DFT results

| formula | space group | case | theory | remark | result |
|---|---|---|---|---|---|
| LiSc4Co2 | R-3m | - | DFT-PBEsol | - | K0 82 GPa |
| MgZn3Se4 | C2/m | - | DFT-HSE06 | - | calculated minimum direct energy gap 1.232 eV |
| K2PuCl6 | C2/m | - | DFT-HSE06 | - | magnetic moment 0.4 μB/atom |
| MoFeGaC | P-3m1 | - | DFT-PBEsol | - | transverse sound velocity vt of the polycrystalline aggregate 3.297 km/s; Debye temperature from elastic constants 483.8 K |
| HfS | I41md | - | revM11 | doubtful | calculated minimum direct energy gap 4.365 eV |
| Hg2Sn2SeTe3 | C2/m | - | DFT-r2SCAN | - | average nearest-neighbor distance at the 6-coordinate Hg site 3.086 angstrom |
| Ga4Si2TeSe | I-4 | - | DFT-HSE06 | - | V/N 25 Å³/atom |
| La4BiSbS4 | P4/mmm | - | DFT-PBEsol | - | calculated electronic band gap 0.0 eV |
| InNaO | Pmmm | at a pressure of 2.5 GPa | DFT (LDA) | - | electronic density of states near the Fermi level (within about 0.4 eV) 0.229 states/eV per atom |
| InGa3BP5 | R3m | -2.25% biaxial strain in the (11-20) plane, other dimensions held | GFN1-xTB (tight binding) | - | strain energy 13.80 meV atom⁻¹; direction-averaged in-plane stress σip (positive for tension) -4.957 GPa |
| MgCdSc3Ag | I4/mmm | +2% biaxial strain in the (110) plane, other dimensions held | DFT-HSE06 | - | calculated electronic band gap 0.0 eV |
| CeRuAsO | P4/nmm | - | MS1 | - | calculated electronic band gap 0.0 eV |